crystal	symmetry	system	functional	remark	energy relative to the P-3m1 order with 33% unlike pairs [meV/atom]
Pb3S2Te	P-3m1	P3m1 configuration, 33% heteroatomic pairs	GGA-PBEsol	-	-0.008
Sn3S2Se4	P-3m1	P-3m1 configuration, 17% heteroatomic pairs	rev-vdW-DF2	-	-0.108
Ti2CN	P3m1	-	PET-OMat-S (machine-learned potential)	-	-2.281
Ba2PbS3	P-3m1	P3m1 configuration, 17% heteroatomic pairs	r²SCAN	-	0.499
BaSn2Te3	P-3m1	P3m1 order with 33% unlike pairs	r2SCAN0	doubtful: it includes the strain energy of another functional's geometry	-2.303
Sr2MgTe3	P-3m1	P3m1 order with 17% unlike pairs	HSE	-	5.294
Sr2YO3	P-3m1	P3m1 configuration, 33% heteroatomic pairs	SCAN+rVV10	doubtful: it includes the strain energy of another functional's geometry	-0.171
Ba3OS2	P-3m1	P3m1 configuration, 17% heteroatomic pairs	r2SCAN0	doubtful: it includes the strain energy of another functional's geometry	-1.518
Sn3SeTe2	P-3m1	P-3m1 order with 17% unlike pairs	r2SCAN0	doubtful: it includes the strain energy of another functional's geometry	-0.387